Calculated properties

Compound, Space group, System, Method, Remark, Result
ZrGe2N4, R3m, "+3% uniaxial strain along [0001], other dimensions held", PBEsol, doubtful, hole mass (harmonic mean over directions) 0.328 m_e; energy relative to the unstrained cell 6.822 meV/atom
Cs6OCl4, R-3c, "+2% uniaxial strain along [0001], other dimensions held", LDA, -, hole mass (harmonic mean over directions) 5.091 m_e
YScTi2O7, C2, -1% uniaxial strain along [100], PBEsol, doubtful, hole mass (harmonic mean over directions) 1.570 m_e
KNaBi2Hf4O12, "Pmm2, no. 25", -, PBEsol, -, hole mass (harmonic mean over directions) 1.753 m_e
BaSrTi2O6, "Pm, no. 6", +3% uniaxial strain along [100], LDA+U, doubtful, hole mass (harmonic mean over directions) 1.211 m_e
ordered Hg0.25Zn0.75Te, "Cm, no. 8", -, PBE, -, hole mass (harmonic mean over directions) 0.134 m_e
MgZn5O6, "Cm, no. 8", -0.8% biaxial strain in the (001) plane, PBE, -, "hole mass (harmonic mean over directions) 0.591 m_e; energy relative to the unstrained cell 0.909 meV/atom; mean in-plane stress, positive in tension -1.363 GPa"
ordered NaBr0.75Cl0.25, "Pm-3m, no. 221", at 1.5 GPa, PBEsol, -, hole mass (harmonic mean over directions) 0.952 m_e
Sr2TiSnO6, "P4/mmm, no. 123", at 8 GPa, PBE+U, doubtful, hole mass (harmonic mean over directions) 1.122 m_e
BiTaBr8, "P2/m, no. 10", -, optB88-vdW, -, hole mass (harmonic mean over directions) 0.826 m_e; shear modulus (Hill average) 9.18 GPa; Young's modulus (Hill average) 23.88 GPa; Poisson's ratio (Hill average) 0.301
BaPbTi2O6, "Pmm2, no. 25", -2% uniaxial strain along [001], r2SCAN, doubtful, hole mass (harmonic mean over directions) 0.982 m_e
Mg2Cd3Zn3O8, "P3m1, no. 156", -, LDA, doubtful: the gap is so narrow that the bands may be inverted, hole mass (harmonic mean over directions) 0.465 m_e
Mg2LaTaO6, "R-3, no. 148", +2% biaxial strain in the (0001) plane, MS2, doubtful, hole mass (harmonic mean over directions) 1.380 m_e
ordered Si2.5Ge0.5N4, "Pm, no. 6", "+3% biaxial strain in the (001) plane, other dimensions held", GFN1-xTB (tight binding), -, "hole mass (harmonic mean over directions) 1.867 m_e; energy relative to the unstrained cell 26.09 meV/atom; mean in-plane stress, positive in tension 11.34 GPa"
ScGaAl2O6, "R3, no. 146", +1.5% uniaxial strain along [0001], PBEsol, doubtful, hole mass (harmonic mean over directions) 3.759 m_e
tetragonal Ruddlesden-Popper Sr3Hf2O7, "I4/mmm, no. 139", +0.8% biaxial strain in the (001) plane, r2SCAN, -, "hole mass (harmonic mean over directions) 1.462 m_e; energy relative to the unstrained cell 1.881 meV/atom; mean in-plane stress, positive in tension 2.515 GPa"
Na2La2Sn3O10, "I4/mmm, no. 139", -, PBEsol, doubtful, hole mass (harmonic mean over directions) 2.486 m_e
ordered In0.5Ga0.5S, "P-6m2, no. 187", -, vdW-DF-cx, -, hole mass (harmonic mean over directions) 0.349 m_e
BaSrZr2O6, "Amm2, no. 38", -1.5% uniaxial strain along [010], PBEsol, doubtful, hole mass (harmonic mean over directions) 1.295 m_e
Zn2Ge2AsP3, "C2, no. 5", at 3 GPa, PBEsol, -, hole mass (harmonic mean over directions) 0.184 m_e
LuAl3O6, "R3, no. 146", -, PBEsol+D3(BJ), doubtful, hole mass (harmonic mean over directions) 2.232 m_e
In2AlBN4, "Cm, no. 8", -, AM05, doubtful, hole mass (harmonic mean over directions) 1.434 m_e
Te2Ta2S9, "Fdd2, no. 43", -, PBEsol, -, hole mass (harmonic mean over directions) 1.043 m_e
1T-HfS2, "P-3m1, no. 164", +1.5% biaxial strain in the (0001) plane, PBE+D3(BJ), -, "hole mass (harmonic mean over directions) 0.663 m_e; energy relative to the unstrained cell 4.306 meV/atom; mean in-plane stress, positive in tension 2.408 GPa"
CaMgAsBr, "Pmm2, no. 25", -, PBE+SOC, doubtful, hole mass (harmonic mean over directions) 1.901 m_e
CaMg2As2, "P-3m1, no. 164", -, r²SCAN+D4, -, hole mass (harmonic mean over directions) 0.286 m_e; shear modulus (Hill average) 41.60 GPa; Young's modulus (Hill average) 100.1 GPa; elastic constant C11 115.3 GPa; elastic constant C12 36.32 GPa
rorisite (CaFCl), P4/nmm, +3.6% biaxial strain in the (100) plane, PBE, doubtful, hole mass (harmonic mean over directions) 6.676 m_e
HfGeSi2O8, "P2/m, no. 10", -, WC, -, hole mass (harmonic mean over directions) 1.554 m_e
PbZrO3, Pm-3m, on the lattice of PbTiO3, PBE, -, hole mass (harmonic mean over directions) 0.392 m_e
LiBiI4, "Imma, no. 74", "+1% biaxial strain in the (001) plane, other dimensions held", PBE, doubtful, hole mass (harmonic mean over directions) 1.765 m_e
Li2GaAlO4, "C2/m, no. 12", +2% biaxial strain in the (001) plane, GLLB-SC, doubtful, hole mass (harmonic mean over directions) 1.728 m_e
SnPbO2, "Cm, no. 8", -, LDA, doubtful, hole mass (harmonic mean over directions) 1.439 m_e